First-principles data

At the r²SCAN level, Er1 Zn12 (#139) shows a CIE 1976 lightness of 85, a colour parameter a* of -2, a b* (CIELAB color) of -5 and a colour coordinate C* (CIELAB) of 5.

According to r²SCAN, Co1 Pd2 Ti1 (#123) has an interband ε2 at 3 eV of 19 and an interband ε2 at 5 eV of 6.8.

According to r2SCAN+rVV10, La8As3P3N (R-3m) has an elastic modulus c11 of 123 GPa, an elastic modulus c12 of 39.6 GPa, an elastic modulus c13 of 53.2 GPa, an elastic modulus c33 of 111 GPa, an elastic modulus c44 of 54.8 GPa and an elastic modulus c14 of -18.9 GPa.

At the r2SCAN+rVV10 level, In1 Pd1 Te4 (#12) shows a DOS at EF of 0.46 per eV per atom.

At the r2SCAN+rVV10 level, NaNpI6 (R-3) shows a shortest Np–I bond length of 2.93 Å and a shortest Na–I bond length of 3.17 Å.

According to r²SCAN, Mn1 Pd2 Pt5 (#139) has a ΔHf of -0.29 eV/atom.

According to r²SCAN, Au6 Ca2 La1 (#191) has a Ca 3d projected DOS at the Fermi level (states/eV per Ca atom) of 0.35, a La 5d projected DOS at the Fermi level (states/eV per La atom) of 1.22, a La 4f projected DOS at the Fermi level (states/eV per La atom) of 0.15 and an Au 5d projected DOS at the Fermi level (states/eV per Au atom) of 0.055.

According to r²SCAN, type-II clathrate CsNa2Si17 has an EFG Vzz (Cs) of 0.00 ×10²¹ V/m², an EFG Vzz (Na) of -0.22 ×10²¹ V/m², an EFG asymmetry parameter η at the Na site of 0.00, a Na quadrupolar coupling constant CQ (absolute value) of 0.550 MHz and a max. NQR freq. (Na) of 0.275 MHz.

According to r²SCAN, Al5 Ca1 Sc4 (#123) has a bare plasma frequency ωpl of 3.24 eV, a Fermi velocity vF (rms) of 4.40 ×10⁵ m/s, a bulk resistivity × electron mean free path of 22.0 ×10⁻¹⁶ Ω m², a plasma frequency along the direction where it is lowest of 1.96 eV, a maximum Drude plasma frequency of 3.72 eV and a best-axis ρλ of 16.7 ×10⁻¹⁶ Ω m².

At the r2SCAN+rVV10 level, Ag4 Cl6 Zn1 (#9) shows a ΔHf of -0.84 eV/atom.

At the r²SCAN level, Cu1 Mg4 Rh1 (#123) shows a real relative permittivity (n² − k²) at 633 nm of -8.4 and an imaginary part of the dielectric function at 633 nm of 16.

According to r²SCAN, Fe1 Mo1 Nb1 V1 (#216) has a 400–700 nm absorption cross section per volume of a sphere in water in the small-particle limit of 9.5 μm²/μm³ and a 700–1350 nm absorption cross section per volume of a sphere in water in the small-particle limit of 3.4 μm²/μm³.

According to HSE06, Bi2 Cd1 Li2 Mg1 (#115) has a calculated min. direct gap of 0.35 eV and a calculated band gap with SOC of 0.00 eV.

According to r²SCAN, Ca1 La5 Zn6 (#65) has an average Bader volume per Ca atom of 15.4 Å^3, an average Bader volume per La atom of 25.9 Å^3 and an average Bader volume per Zn atom of 28.2 Å^3.

According to r²SCAN, Ca2 In1 Ir2 Zn3 (#8) has an average Bader volume per Ca atom of 14.0 Å^3, an average Bader volume per Ir atom of 26.9 Å^3, an average Bader volume per Zn atom of 17.8 Å^3 and an average Bader volume per In atom of 23.4 Å^3.

At the r²SCAN level, B2 Mg1 Rh5 Sc2 (#127) shows a per-atom electron population of the occupied Sc(3d) states of 1.7, an EF-referenced center of mass of the occupied Sc 3d partial DOS of -2.60 eV, a per-atom electron population of the occupied Rh(4d) states of 8.3, an EF-referenced center of mass of the occupied Rh 4d partial DOS of -2.95 eV, a per-atom electron population of the occupied B(2p) states of 2.5 and an EF-referenced center of mass of the occupied B 2p partial DOS of -4.41 eV.